DFT results

formula; space group; case; functional; remark; result
BaRa2Sc3Si3H3; R3; -; LAK; doubtful: it includes the strain energy of another functional's geometry; E_form -0.46 eV/atom
PbSnMgTe3; C2/m; C2 order with 57% unlike pairs; MACE-MPA-0 (machine-learned potential); -; incompressibility 39 GPa
IrPtNi3Al5; P4mm; -1.2% biaxial strain parallel to (001); DFT (r2SCAN); -; lattice strain Δd/d0 of the (001) planes 1.864 %
FePdCu2; I-4m2; -; DFT (PBEsol); -; "crystallographic density Dx 9.755 g/cm3; mean nearest-neighbor separation 2.585 Å; a 3.655 Å; c lattice constant 7.373 Å; ⟨d⟩ from the Pd site to its 12 NNs 2.592 Å"
Hf2FeIr3; Cmmm; -; hybrid DFT (HSE06); -; "N(E) within ~0.2 eV of EF 0.315 states/eV per atom; spin polarisation near the Fermi level -30.92 %; largest single-site spin moment (m_max) 3.176 μ_B"
BaBiN3; Pm-3m; -; DFT (r2SCAN); -; mean atomic volume 16.8 Å³ per atom
Cd2ZnSSe2; Cmc2_1; -2.4% [100] uniaxial strain; r²SCAN50; -; calculated band gap Eg 4.42 eV
In3PAs2; P-3m1; -; GFN1-xTB (tight binding); -; minimum optical phonon frequency ω_min at the Γ point (imaginary modes negative) 105.6 1/cm
CaWO4; I41/a; -; DFT (PBEsol); -; me* 3.30 m_0
Tl2LiMnH6; P-3m1; -; DFT (r2SCAN); -; net magnetization 0.20 Bohr magnetons per atom
HfTiNi4Si4; Cmmm; -; MACE-MPA-0 (machine-learned potential); -; E_form -0.73 eV/atom
Ir2Co3Rh; Pmm2; -; MACE-MPA-0 (machine-learned potential); -; E_form 0.06 eV/atom